Computed values

Calculations on an O atom (in Cl3H2MoO2; bonded to H and Mo; donating an H bond to O; one of 2 alike) of the adsorbed product of the step O-MoOCl3* + H2O → O-MoCl3(OH)2* (earlier: MoOCl4 binds at O-H and loses Cl as HCl) on α-cristobalite SiO2(101) slab with single (Q3) silanols at a coverage of 4.9 nm⁻² (areal coverage of 0.61 per square nanometer) with HSE06 ΔSCF on r2SCAN+rVV10 geometries (remark: its lab check passed, but had no case like this; the product may have lower forms) yield a core-level O 1s binding energy (from the vacuum level of the adsorbate-free surface, calibrated to one measured line) of 537.95 eV and a core-level O 1s binding-energy shift (relative to the substrate's own line) of -0.01 eV.
Calculations on an O atom (bonded to N, and to Hf of the surface) of intact adsorbed N2O on bare m-HfO2(-111) surface (areal coverage of 0.76 per square nanometer) with HSE06 ΔSCF on r2SCAN+rVV10 geometries (remark: its lab check passed, but had no case like this; less sure, as electrons probably drifted into a level that the hole pulls down) yield a core-level O 1s binding energy (from the vacuum level of the adsorbate-free surface, calibrated to one measured line) of 541.11 eV and a core-level O 1s binding-energy shift (relative to the substrate's own line) of 5.62 eV.
With PBEsol ΔSCF on r2SCAN+rVV10 geometries, we obtain for a surface O atom (bonded to 2 Al; accepting an H bond from N; 2.3 Å below the adsorbate-free surface's top heavy atom) beside reacted Hf(NEtMe)4 (turned into C12H33HfN4 (with H from the slab, on O)) on a-Al2O3 (7.2 OH/nm²) (areal coverage of 0.45 per square nanometer) (remark: its lab check passed, but had no case like this; one small patch, and a learned potential made the glass; the surface is metastable, as it has a lower form; other products may be lower) a core-level O 1s binding energy (from the vacuum level of the adsorbate-free surface, calibrated to one measured line) of 535.39 eV and a core-level O 1s binding-energy shift (relative to the substrate's own line) of -0.65 eV.